Simulation summary

compound	space group	case	method	remark	result
intermetallic FeCoSn4	I422, no. 97	(100) face, thickness t = 12.6 Å	r2SCAN	doubtful	work function 4.35 eV
cesium calcium manganese chloride (CsCaMnCl6)	C2, no. 5	(100) face, thickness t = 3.5 Å	r2SCAN	-	net moment 0.44 μB per atom